Calculated properties

Within MACE-MPA-0 (machine-learned potential), cubic Ir2N (iridium nitride) (Fm-3m) is found to have a formation enthalpy of 1.34 eV atom⁻¹.
cubic Ca4S3O (Pm-3m) was studied in r²SCAN+D3(BJ) (remark: doubtful: it includes the strain energy of another functional's geometry), where its formation enthalpy equals -2.54 eV atom⁻¹.
Within revPBE, hexagonal ScAuGe (scandium gold germanide) (P63mc) is found to have a formation enthalpy of -0.72 eV atom⁻¹.
Within AM05, tetragonal intermetallic Au2CuAl (I-4m2) is found to have a formation enthalpy of -0.28 eV atom⁻¹.
Within r2SCAN, ZrTaC2 (P4/nmm) is found to have a formation enthalpy of -0.91 eV atom⁻¹.
Within PBE, hexagonal ZrMoN2 (zirconium molybdenum nitride) (P-6m2) is found to have a formation enthalpy of -0.86 eV atom⁻¹.
tetragonal KLiTe (potassium lithium telluride) (P4/nmm) was studied in r²SCAN+D3(BJ), where its formation enthalpy equals -1.28 eV atom⁻¹.
Within PBEsol, hexagonal SrGe2 (strontium germanide) (P6/mmm) is found to have a formation enthalpy of -0.48 eV atom⁻¹.
cubic intermetallic Ca2Pb (Fm-3m) was studied in WC, where its formation enthalpy equals -0.56 eV atom⁻¹. Measurements on Ca2Pb (Pnma) find a formation enthalpy of -215.6 kJ/mol.
trigonal intermetallic AgAu (P3m1) was studied in PBEsol, where its formation enthalpy equals -0.03 eV atom⁻¹. In experiments on Ag0.5Au0.5 (alloy, Fm-3m), the formation enthalpy is -0.95 kcal/mol (solid solution).
Within PET-OMat-S (machine-learned potential), hexagonal TaLuS2 (tantalum lutetium sulfide) (P-6m2) is found to have a formation enthalpy of -0.96 eV atom⁻¹.
Within PBEsol, trigonal SrSn2P2 (strontium tin phosphide) (P-3m1) is found to have a formation enthalpy of -0.32 eV atom⁻¹.